Simulation summary

Q: What does r²SCAN give for host O atom near the interface of a-Al₂O₃ on a-InGa₃Zn₂O₈ (6.3 Å into the amorphous InGa3Zn2O8 from interface 1, total charge +1, reaction: O-H → H on another O, sought towards the channel's middle) (remark: one path at one site in one model; only H's modes are counted; not checked against measurements)?
A: The zero-point correction to the forward barrier (with hydrogen) is -0.134 eV, the zero-point correction to the forward barrier (with deuterium) is -0.095 eV, the zero-point correction to the reverse barrier (with hydrogen) is -0.127 eV, the zero-point correction to the reverse barrier (with deuterium) is -0.090 eV, the zero-point correction to the reaction energy (with hydrogen) is -0.007 eV and the zero-point correction to the reaction energy (with deuterium) is -0.005 eV.

Task: estimate the r²SCAN result for a Zn atom (bonded to 4 O; 3.54 Å from the defect) at an O vacancy holding two H (charge +2; as one H on metal and a hydroxyl; the missing O was bonded to 2 In and 2 Zn; nearest metals Zn at 1.9 Å, In at 2.0 Å, In at 2.3 Å, Zn at 3.0 Å and Zn at 3.5 Å) in amorphous In-Zn mixed oxide with a molar In-to-Zn ratio of 1:2 (remark: such values missed their lab check; a learned potential made the glass).
Answer: quadrupole coupling C_Q of ⁶⁷Zn -12.4 MHz and field-gradient asymmetry η 0.68

Task: estimate the optB88-vdW on rev-vdW-DF2 geometries result for an ordered monolayer of the phosphonic acid C4H11O3P (R-PO(OH)2 → RPO3H* + ½ H2, R = butyl) on bare Ta(110) (5.21 molecules per nm², 2 per cell) (remark: not checked against measurements; noisy by about 0.05 eV).
Answer: work function of the uncoated surface 4.99 eV

Q: What does DD-r2SCAN give for the Hᵢ–Nᵢ center in monoclinic hafnium oxide (μ_tot(q = +1) = 1 μB, μ_tot(q = 0) = 0 μB, q = 0 in a metastable atomic configuration) (remark: one charge is never the lowest (negative U); the host also self-traps holes; from an extrapolated curve; such barriers missed their lab check, and real ones can be far lower)?
A: The classical capture barrier from the configuration-coordinate curves (hole capture at charge 0) is 0.31 eV.